DFT results

At the DFT (PBEsol) level, the (010) face of marcasite-type osmium diphosphide in Pnnm, no. 58 (film thickness 14.7 Å) shows a conduction band minimum below the vacuum level of 4.97 eV.

At the PW91 level, the (11-20) surface of SnGe in P63mc (4.3 Å film, hydrogen-capped) shows a conduction band minimum below the vacuum level of 2.93 eV.

At the PBE+D3(BJ) level, the (100) face of tetragonal In₂GaAs₃ in I4̄m2, no. 119 (film thickness 8.4 Å) shows a conduction band minimum below the vacuum level of 3.96 eV.

At the DFT (PBEsol) level, a two-dimensional crystal of boron nitride (BN) shows a conduction band minimum below the vacuum level of 1.25 eV.

According to r2SCAN meta-GGA, a sheet of MoW2S6 has a conduction band minimum below the vacuum level of 4.22 eV.

At the PBEsol+D3(BJ) level, the (112̄0) face of rhombohedral MgCd₃ZnTe₅ in R3m, no. 160 (film thickness 6.8 Å) shows a conduction band minimum below the vacuum level of 3.39 eV.

At the HSE06 hybrid DFT level, a two-dimensional crystal of Hf₄Se₃STe₄ (remark: doubtful: the step to a band edge, which was taken from another method's bands, may not hold here) shows a conduction band minimum below the vacuum level of 4.67 eV.

According to r2SCAN meta-GGA, the (100) face of tetragonal KNa₂AsO₄ in I4̄2m, no. 121 (film thickness 5.7 Å) has a conduction band minimum below the vacuum level of 2.19 eV.

According to DFT-LDA, a two-dimensional crystal of rhombohedral GeSb₂Se₂Te₂ in R3m, no. 160 (1L nanosheet) (remark: doubtful) has a conduction band minimum below the vacuum level of 4.42 eV.

According to r2SCAN meta-GGA, a two-dimensional crystal of WMoS₄ has a conduction band minimum below the vacuum level of 4.05 eV.

At the DFT (PBEsol) level, the (112̄0) face of wurtzite zinc sulphide in P6₃mc, no. 186 (film thickness 3.8 Å) shows a conduction band minimum below the vacuum level of 2.75 eV. Experimentally, ZnS (phase not stated) has an electron affinity of 3.9 eV (300 K).

At the DFT-LDA level, the (112̄0) face of 2H-aluminium phosphide (film thickness 11.7 Å) shows a conduction band minimum below the vacuum level of 3.94 eV.

At the WC level, the (001) face of monoclinic zirconium titanate (ZrTiO₄) in P2/c, no. 13 (film thickness 5.1 Å) shows a conduction band minimum below the vacuum level of 3.05 eV.

At the HSE06 hybrid DFT level, the (010) face of monoclinic Ge₂BiSbTe₅ in Cm, no. 8 (film thickness 12.3 Å) (remark: doubtful: the k-mesh, or the interpolation on it, may be too coarse) shows a conduction band minimum below the vacuum level of 3.92 eV.

At the revPBE level, the (010) surface of GeSi2N4 in P21/m (7.4 Å film) shows a conduction band minimum below the vacuum level of 4.57 eV.

According to DFT (PBE), the (100) face of orthorhombic In₃As₂Sb in Imm2, no. 44 (film thickness 8.9 Å) has a conduction band minimum below the vacuum level of 4.04 eV.